Simulation summary

* Ga2 Nb1 Ta2 (P4/mbm), in the unit cell of Ta2NbSi2: DFT (PBEsol) (remark: without LO-TO splitting) top optical phonon 333 cm-1
* Bi2 O2 Se1 (I4/mmm), +1% (100) biaxial strain: PET-OMat-S (machine-learned potential) (remark: without LO-TO splitting) top optical phonon 410 cm-1
* Br4 Li1 Na1 Sr1 (Cm): r2SCAN meta-GGA (remark: without LO-TO splitting) top optical phonon 282 cm-1
* P4 Ta1 (C2/c): DFT (PBEsol) (remark: without LO-TO splitting) top optical phonon 496 cm-1